* BiSbTe3 (space group R3m, no. 160): r2SCAN+rVV10 energy release (−ΔE) on reactive uptake of O2 4.40 eV per molecule, first-step O2 uptake by mass 3.4 %
* In2TeS4 (space group I4/m, no. 87): r2SCAN+rVV10 (remark: the crystal is unstable) energy release (−ΔE) on reactive uptake of O2 4.07 eV per molecule
* chalcopyrite cadmium tin phosphide: r2SCAN energy release (−ΔE) on reactive uptake of O2 6.38 eV per molecule, first-step O2 uptake by mass 38.2 %
* KZnAs (space group P63/mmc): r2SCAN energy release (−ΔE) on reactive uptake of O2 5.62 eV per molecule, first-step O2 uptake by mass 16.8 %
* Cd3LiRbS4 (space group Cm, no. 8): r2SCANh (remark: the crystal is unstable) energy release (−ΔE) on reactive uptake of O2 4.97 eV per molecule
* PtAsP (space group P213, no. 198): r2SCAN (remark: the crystal is unstable) energy release (−ΔE) on reactive uptake of O2 5.10 eV per molecule
* InAl2P3 (space group Cc): r2SCAN energy release (−ΔE) on reactive uptake of O2 9.05 eV per molecule, first-step O2 uptake by mass 18.3 %
* GaBeTa4 (space group P4/mcc, no. 124), species: O2: r2SCAN energy release (−ΔE) on reactive uptake of O2 10.21 eV per molecule, first-step O2 uptake by mass 2.0 %
* Ag2KTe2 (space group P21/m, no. 11): r2SCAN+rVV10 (remark: the crystal is unstable) energy release (−ΔE) on reactive uptake of O2 5.23 eV per molecule
* Au3AsSe4 (space group Pmn21, no. 31): r2SCAN (remark: the crystal is unstable) energy release (−ΔE) on reactive uptake of O2 9.68 eV per molecule
* ZnBa2Sb2 (space group Ibam, no. 72): HSEsol energy release (−ΔE) on reactive uptake of O2 6.78 eV per molecule
* BaSiTe3 (space group P-1, no. 2): r2SCAN+rVV10 (remark: the crystal is unstable) energy release (−ΔE) on reactive uptake of O2 9.48 eV per molecule
* β-zinc diphosphide: r2SCAN energy release (−ΔE) on reactive uptake of O2 6.33 eV per molecule, first-step O2 uptake by mass 75.4 %
* Ga2Cu2TeS3 (space group C2, no. 5): r2SCAN+rVV10 (remark: the crystal is unstable) energy release (−ΔE) on reactive uptake of O2 7.27 eV per molecule